First-principles data

compound; space group; functional; volume [Å³ per atom]
InSbPAs; Pmm2; PET-OMAD-S (machine-learned potential); 22.2